DFT results

In the lab, Cu2CdSnSe4 (I-42m) shows a = 5.832 Å (tetragonal). At the DFT-LDA level, stannite-type copper cadmium tin selenide shows a unit-cell edge length a of 5.736 Å and a unit-cell parameter c of 11.287 Å.
When Cr5Si3 (I4/mcm) is measured, the formation enthalpy is -270 kJ/mol. At the r²SCANh level, D8m Cr5Si3 shows a ΔHf of -0.07 eV per atom.
Measurements on BaO (Fm-3m) find a band gap of 3.8 eV (cubic, 300 K). According to HSE, rock-salt BaO in Fm-3m (on the r2SCAN structure) has a calculated Eg of 3.32 eV.
According to r²SCAN+rVV10, 1T-vanadium(II) chloride (remark: in its own antiferromagnetic order) has a net magnetization of 0.00 Bohr magnetons per atom.
Experimentally, PdSe2 (Pbca) has a band gap of 0.4 eV (thermal gap). At the HSE06+D3 level, orthorhombic PdSe2 in Pbca shows a calculated Eg of 0.47 eV.
According to r²SCAN, In3Gd in Pm-3m has a Gd spin moment of 7.21 Bohr magnetons.
At the r²SCAN+D3 level, 3R-ZrCl2 in R3m shows a calculated Eg of 1.03 eV.
According to SCAN, cotunnite-type strontium hydride in Pnma has a calculated direct band gap of 4.33 eV.